First-principles data

compound; case; functional; result
H-terminated Si₀.₅Ge₀.₅(100)-(2×1) (one H per dimer atom); recoil ejection of GeH from the surface, kick 25° from the outward normal at a random open azimuth to the group GeH as a whole, which has 2 Ge-Ge and 1 Ge-Si bonds to the surface and whose Ge lies 1.45 Å below the highest atom, 1.22 nm² cell at 0 K, one trajectory after a recoil of 8.49 eV; r2SCAN molecular dynamics; maximum substrate atom displacement at the moment of GeH escape 1.36 Å
β-Si3N4(0001) with 6.0 F and 6.0 NH per nm²; recoil ejection of NH from the surface, kick 50° from the outward normal at a random open azimuth to the group NH as a whole, which has 2 N-Si bonds to the surface and whose N lies 1.32 Å below the highest atom, 1.50 nm² cell at 0 K, one trajectory after a recoil of 11.63 eV; r2SCAN molecular dynamics; maximum substrate atom displacement at the moment of NH escape 1.58 Å
Si(111), with one Cl on each top Si atom; recoil ejection of SiCl from the surface, kick 50° from the outward normal at a random open azimuth to the group SiCl as a whole, which has 3 Si-Si bonds to the surface and whose Si lies 2.06 Å below the highest atom, 1.15 nm² cell at 0 K, one trajectory after a recoil of 8.811 eV; r2SCAN molecular dynamics; maximum substrate atom displacement at the moment of SiCl escape 0.62 Å